Simulation summary

At the DFT (r2SCAN) level, orthorhombic InMgBr3 in Pnma shows a formation energy of -1.44 eV per atom. At the HSE12s level, monoclinic In5As2Sb3 in C2/m shows a density of states within about 0.2 eV of the Fermi level of 0.460 states/eV per atom. According to PET-MAD-S 1.6 (machine-learned potential), a neutral antimony vacancy (site 2 of 4) in tetragonal Ga4In3Sb7 in I-4m2 (28-atom cell, from the pure elements) has a formation energy of 2.50 eV. According to DFT (r2SCAN), Si substituting for Sn in MgSnF6 in R-3 (1 in 4) has a theoretical widest gap near the Fermi level of 5.953 eV and a theoretical gap between filled and empty levels of 5.953 eV. At the hybrid DFT (HSE06) level, the (110) surface of MnRh2Ga in Fm-3m (4.2 Å film) (remark: doubtful) shows a magnetic moment of 1.27 μB per atom. At the DFT-PBEsol level, a neutral fluorine vacancy (6-fold site) in tetragonal ZnFr2F5 in P4/mmm (32-atom cell) shows a density of states within about 0.4 eV of the Fermi level of 0.601 states/eV per atom. At the DFT-PBEsol level, thallium-site cadmium (site 1 of 4) in monoclinic Tl4SiS4 in Cc (1 in 16) (remark: doubtful) shows a substitution energy of 0.89 eV. At the GAM level, a neutral Pt vacancy (site 6 of 7) in Pt11In5 in P2/m (32-atom cell, Pt-rich) (remark: doubtful: it includes the strain energy of another functional's geometry) shows a formation energy of 1.65 eV. At the r2SCAN+SOC level, the (010) surface of HfNb3C2N2 in Cm (7.7 Å film) shows a density of states within about 0.2 eV of the Fermi level of 0.439 states/eV per atom. According to hybrid DFT (HSE06), Ta2W2Mo3P7 in P3m1 has a density of states within about 0.4 eV of the Fermi level of 0.270 states/eV per atom. According to r2SCAN-L, cadmium-site aluminum (site 1 of 3) in triclinic Hg3Cd3MgS7 in P1 (1 in 6) (remark: doubtful: it includes the strain energy of another functional's geometry) has a substitution energy of -0.59 eV. At the DFT (LDA) level, V substituting for Ag in alpha-AgGaO2 in R-3m (1 in 7) (remark: doubtful: it includes the strain energy of another functional's geometry) shows a substitution energy of 0.60 eV. At the hybrid DFT (HSE06) level, a (101) film of Ca2LaAu2 (about 8 Å thick (on the ordered crystal's own axes), with Mg for the outermost Ca) shows a theoretical band gap of 0.00 eV. According to r2SCAN+SOC, the (110) surface of Ta5Pt in C2/m (9.5 Å film) (remark: doubtful: it includes the strain energy of another functional's geometry) has a surface energy of 2.95 J/m². At the r2SCAN+SOC level, a neutral C interstitial in Y5CN4 in R-3m (30-atom cell) shows a density of states within about 0.4 eV of the Fermi level of 0.104 states/eV per atom. At the PBEsol+DMFT level, cubic InCo2Ta in Fm-3m shows a largest lasting moment of a d shell in the paramagnet of 0.567 μB and a largest instantaneous moment of a d shell of 1.484 μB.